{"formula": "GaTiO", "sg": "No. 129", "xc": "DFT-r2SCAN", "formation energy [eV per atom]": -1.28}
{"formula": "Ba3O2Te", "sg": "No. 164", "xc": "DFT-r2SCAN", "formation energy [eV per atom]": -2.39}
{"formula": "Na2PbHgCl6", "sg": "No. 146", "xc": "vdW-DF2", "formation energy [eV per atom]": -1.46}
{"formula": "SrAl2H2", "sg": "No. 164", "xc": "PET-OMat-S (machine-learned potential)", "formation energy [eV per atom]": -0.30}
{"formula": "Pb4Bi2O", "sg": "No. 139", "xc": "MACE-MPA-0 (machine-learned potential)", "formation energy [eV per atom]": -0.26}
{"formula": "SrMgAgSn2", "sg": "No. 119", "xc": "MS0", "remark": "doubtful: it includes the strain energy of another functional's geometry", "formation energy [eV per atom]": -0.49}
{"formula": "Fr3HBrCl", "sg": "No. 12", "xc": "AM05", "formation energy [eV per atom]": -1.20}
{"formula": "ordered Hf0.75Zr0.25N", "sg": "No. 123", "xc": "MACE-MPA-0 (machine-learned potential)", "formation energy [eV per atom]": -1.80}
{"formula": "gallium(II) sulfide (GaS)", "sg": "No. 160", "xc": "PBEsol+D3(BJ)", "formation energy [eV per atom]": -0.74, "measured": "GaS (P63/mmc): formation enthalpy -209.3 kJ/mol, or -1.085 eV/atom (298 K)"}
{"formula": "Pt4NiAu", "sg": "No. 123", "xc": "DFT-r2SCAN", "remark": "doubtful", "formation energy [eV per atom]": -0.04}
{"formula": "strontium aluminum niobate (Sr2AlNbO6)", "sg": "No. 87", "xc": "DFT-PBEsol", "formation energy [eV per atom]": -3.10}
{"formula": "ordered Ga0.5Al0.5N", "sg": "No. 25", "xc": "PET-OMat-S (machine-learned potential)", "formation energy [eV per atom]": -0.98}
{"formula": "CoNi2Ga3", "sg": "No. 123", "xc": "AM05", "formation energy [eV per atom]": -0.42}
{"formula": "AsRhF6", "sg": "R-3", "xc": "DFT-PBEsol", "formation energy [eV per atom]": -1.73}
{"formula": "Pb2FeNbO6", "sg": "No. 123", "xc": "DFT-PBEsol", "remark": "doubtful", "formation energy [eV per atom]": -1.74}
{"formula": "Ba2CuNiGe6", "sg": "No. 38", "xc": "MACE-MPA-0 (machine-learned potential)", "formation energy [eV per atom]": -0.39}